Calculated properties

HSE06 on r²SCAN geometries run on amorphous InGaZnO_x (In/Ga/Zn molar ratio 2/2/1), Ga atom (bonded to 4 O at 1.82 to 1.88 Å), defect-free, quenched sample 1 (remark: such values missed their lab check; a learned potential made the glass) finished: C_Q (e²qQ/h) of ⁷¹Ga = 13.3 MHz
r²SCAN run on low-density non-crystalline InGaZnO4 (mass density 4.75 g/cm³), Ga atom (bonded to 4 O at 1.82 to 1.88 Å), defect-free, quenched sample 1 (remark: such values missed their lab check; a learned potential made the glass) finished: C_Q (e²qQ/h) of ⁷¹Ga = -13.4 MHz, quadrupolar asymmetry parameter η_Q = 0.86